At the HSE level, TiLi$_2$N$_2$ [P4$_2$/nnm] shows a net spin moment of 0.00 Bohr magnetons per atom.
According to r²SCAN, BaCaIrH5 [P4mm] has a net spin moment of 0.00 Bohr magnetons per atom.
According to HSE, Cs2ThF6 [P-31m] has a net spin moment of 0.00 Bohr magnetons per atom.
At the r²SCAN level, TiUCs2Se6 [P-3m1] (remark: the magnetic order is undecided) shows a net spin moment of 0.01 Bohr magnetons per atom.
According to r²SCAN+U, BiNiO$_5$As [P$\bar{1}$] has a net spin moment of 0.00 Bohr magnetons per atom.
According to r²SCAN, TaInF$_6$ [Fm$\bar{3}$m] has a net spin moment of 0.00 Bohr magnetons per atom.
At the r²SCAN+U level, Co$_3$Ba$_4$O$_7$ [I$\bar{4}$3m] shows a net spin moment of 0.00 Bohr magnetons per atom.
At the r²SCAN level, Mo$_6$NaKSe$_6$ [P$\bar{6}$] shows a net spin moment of 0.00 Bohr magnetons per atom.
At the r²SCAN level, CoK$_2$As$_2$ [Amm2] shows a net spin moment of 0.00 Bohr magnetons per atom.
At the GGA-PBE level, ZrS$_2$Cl$_2$ [C2/m] shows a net spin moment of 0.00 Bohr magnetons per atom.
At the r²SCAN level, L12 SnNi$_3$ [Pm$\bar{3}$m] shows a net spin moment of 0.00 Bohr magnetons per atom.
At the r²SCAN+rVV10 level, Ga4B9N9S4 [R-3m] shows a net spin moment of 0.00 Bohr magnetons per atom.